Calculations on CoRhScSi2 (I-4m2, No. 119) with DFT-PBEsol yield a formation energy of -0.94 eV per atom.